DFT results

CdSn2CuO4 (P4mm) (at 1 GPa) was studied in rev-vdW-DF2, where its volume equals 15.8 Å³/atom.